Simulation summary

- Bi2 Pb2 S5, isolated sheet, bilayer, 0° twist, S over deeper-lying S: DFT (LDA) VBM depth below vacuum 6.21 eV
- aluminium monotelluride (Fm-3m, No. 225): DFT (r2SCAN) enthalpy of formation -0.22 eV/atom
- Mg3Cd3Se2Te4 (Cm): HLE16 electron band mass 0.22 mₑ
- gallium(II) selenide, isolated sheet, 2L, θ = 180°, Se atop Se: HSE06+D3 VBM depth below vacuum 6.06 eV